ωB97M-V//PBE0-D3(BJ) run on the gas-phase reaction Co(acnac)2 → Co(acnac) + acnac, acnac: 4-methylamino-3-penten-2-onato (remark: not checked against measurements; a ground state's spin is unsure) finished: enthalpy of bond dissociation at 298 K = 427.0 kJ mol⁻¹, reaction Gibbs energy, ΔrG, at T = 298 K and p = 1 bar = 365 kJ mol⁻¹, reaction Gibbs energy, ΔrG, at T = 500 K and p = 1 bar = 321 kJ mol⁻¹, reaction Gibbs energy, ΔrG, at T = 700 K and p = 1 bar = 278 kJ mol⁻¹
PBE0-D3(BJ) run on gas-phase reaction SbH2(tBu) → SbH2 + tBu finished: enthalpy of bond dissociation at 298 K = 193.1 kJ mol⁻¹, reaction entropy at a temperature of 298 K and a pressure of 1 bar = 181 J/(mol K)
r2SCAN-D4//PBE0-D3(BJ) run on the gas-phase reaction ZnF2 → ZnF + F finished: enthalpy of bond dissociation at 298 K = 494.9 kJ mol⁻¹
ωB97M-V//PBE0-D3(BJ) run on gas-phase reaction LaCp2(iBu) → LaCp2 + iBu (remark: not checked against measurements) finished: enthalpy of bond dissociation at 298 K = 273.3 kJ mol⁻¹, reaction Gibbs energy, ΔrG, at T = 298 K and p = 1 bar = 222 kJ mol⁻¹, reaction Gibbs energy, ΔrG, at T = 500 K and p = 1 bar = 184 kJ mol⁻¹, reaction Gibbs energy, ΔrG, at T = 700 K and p = 1 bar = 146 kJ mol⁻¹
CCSD(T)//PBE0-D3(BJ) run on gas-phase reaction GaH2Et → GaHEt + H (remark: not checked against measurements) finished: enthalpy of bond dissociation at 298 K = 339.6 kJ mol⁻¹
PBE0-D3(BJ) run on gas-phase reaction Bi(OEt)3 → Bi(OEt)2 + OEt (remark: not checked against measurements) finished: enthalpy of bond dissociation at 298 K = 254.6 kJ mol⁻¹, reaction entropy at a temperature of 298 K and a pressure of 1 bar = 188 J/(mol K)
ωB97M(2)//PBE0-D3(BJ) run on the gas-phase reaction BiBr2 → BiBr + Br (remark: not checked against measurements; spin-orbit coupling is treated only roughly) finished: enthalpy of bond dissociation at 298 K = 210.0 kJ mol⁻¹
r2SCAN-D4//PBE0-D3(BJ) run on gas-phase reaction LaCl3(OMe2) → LaCl3 + Me2O (remark: not checked against measurements) finished: enthalpy of bond dissociation at 298 K = 105.9 kJ mol⁻¹
ωB97M(2)//PBE0-D3(BJ) run on gas-phase reaction InH2(NEtMe) → InH(NEtMe) + H (remark: not checked against measurements) finished: enthalpy of bond dissociation at 298 K = 301.3 kJ mol⁻¹
ωB97M-V//PBE0-D3(BJ) run on gas-phase reaction InF3(NHMe2) → InF3 + HNMe2 (remark: this method missed its lab check) finished: enthalpy of bond dissociation at 298 K = 158.8 kJ mol⁻¹, reaction Gibbs energy, ΔrG, at T = 298 K and p = 1 bar = 114 kJ mol⁻¹, reaction Gibbs energy, ΔrG, at T = 500 K and p = 1 bar = 81 kJ mol⁻¹, reaction Gibbs energy, ΔrG, at T = 700 K and p = 1 bar = 49 kJ mol⁻¹
CCSD(T)//PBE0-D3(BJ) run on gas-phase reaction GeMe3(OCH2CF3) → GeMe3 + OCH2CF3 (remark: not checked against measurements) finished: enthalpy of bond dissociation at 298 K = 416.8 kJ mol⁻¹
CCSD(T)//PBE0-D3(BJ) run on gas-phase reaction SiMe3(OMe) → SiMe3 + OMe (remark: not checked against measurements) finished: enthalpy of bond dissociation at 298 K = 494.7 kJ mol⁻¹
r2SCAN-D4//PBE0-D3(BJ) run on gas-phase reaction SnMe3(OiPr) → SnMe3 + OiPr (remark: not checked against measurements) finished: enthalpy of bond dissociation at 298 K = 325.5 kJ mol⁻¹
PBE0-D3(BJ) run on gas-phase reaction TiCl(NMe2)3 → Ti(NMe2)3 + Cl finished: enthalpy of bond dissociation at 298 K = 472.7 kJ mol⁻¹, reaction entropy at a temperature of 298 K and a pressure of 1 bar = 140 J/(mol K)
ωB97M(2)//PBE0-D3(BJ) run on gas-phase reaction SiH3(NHiPr) → SiH3 + NHiPr (remark: not checked against measurements) finished: enthalpy of bond dissociation at 298 K = 409.3 kJ mol⁻¹
PBE0-D3(BJ) run on gas-phase reaction Mn(OAc)2 → Mn(OAc) + OAc (remark: not checked against measurements; the functionals disagree widely) finished: enthalpy of bond dissociation at 298 K = 448.0 kJ mol⁻¹, reaction entropy at a temperature of 298 K and a pressure of 1 bar = 192 J/(mol K)